DFT results

Calculations on CrFePt2 [P4/mmm, No. 123] with GGA-PBEsol yield a magnetic moment of 0.00 μB/atom.